Simulation summary

crystal & space group & case & method & ¹⁷O principal hyperfine coupling constant (smallest in magnitude) [MHz] & ¹⁷O A-tensor eigenvalue of intermediate magnitude [MHz] & largest-magnitude principal value of the ¹⁷O hyperfine tensor [MHz] & core-polarisation term of the isotropic ¹⁷O HFCC [MHz] \\
\hline
quartz (SiO2) & P3_221 & Os-for-Si substitution (Os_Si), charge +1, spin 1/2, about C2 symmetry, nucleus: O with 2 Si at 1.60 to 1.63 Å, 3.47 Å from the atom with the most spin, mean of 2 alike & DFT-HSE06 & -0.24 & -0.35 & -1.57 & 0.21 \\